DFT results

Within DFT (PBEsol), the (010) surface of monoclinic MgSn2O3 (P2_1/m) (6.0 Å film) is found to have an electron affinity (EA) of 3.12 eV.
A sheet of Hf2Zr2Te3Se3S2 was studied in HSE06@PBE, where its electron affinity (EA) equals 4.72 eV.